Calculated properties

We ran DFT-PBE on α-LiAlO₂ and found that its static k value is 12.4.
We ran LAK on MAX-phase Ti₂CGe (-2.25% uniaxial strain along [0001], other dimensions held) (remark: doubtful) and found that its total DOS at the Fermi energy is 0.350 states/eV per atom.
When rutile NbO₂ [P4₂/mnm] is calculated with DFT (r2SCAN), the density of electronic states g(E) within roughly 0.2 eV on either side of the Fermi level is 0.466 states/eV per atom, the Hill shear modulus is 106.1 GPa, the VRH Young's modulus is 280.1 GPa, the single-crystal elastic constant C11 is 354.8 GPa, the single-crystal elastic constant C12 is 263.6 GPa and the single-crystal elastic constant C13 is 177.7 GPa. As measured, NbO2 (tetragonal, I41/a) has a shear modulus of 97.19 GPa (296 K, Hill average from single-crystal constants, ultrasonic pulse).
When Pt₄Co₂Ge₃ [Amm2] (-1% biaxial strain in the (001) plane) is calculated with DFT-PBE, the volume is 14.5 Å3/atom.